DFT results

ZB gallium(III) arsenide, H_i-Ga_As complex, charge -1, atom: Ga with 1 H at 1.67 Å and 4 Ga at 2.35 to 3.00 Å, part of the defect / r2SCAN / Ga Bader charge q (ground state): 0.12 e / Bader charge difference Δq of Ga (defective minus pristine crystal): -0.55 e
CoSi2 (Fm-3m), added Ga atom, having taken the site of one Co, which it pushed off / r2SCAN / q_Bader(Ga): -0.29 e / local magnetic moment on Ga: 0 μ_B / V_rel: 13.2 Å^3 / shortest Ga-Co interatomic distance: 2.44 Å / shortest Ga-Si interatomic distance: 2.46 Å
wurtzite gallium(III) nitride, F_N-Ca_Ga complex, q = +1 / r2SCAN / 2-atom average of the Ga net atomic charge (Bader) at 3.5 Å from the defect center: 1.61 e / 2-atom average of the N net atomic charge (Bader) at 3.6 Å from the defect center: -1.61 e / 2-atom average of the N net atomic charge (Bader) at 3.8 Å from the defect center: -1.60 e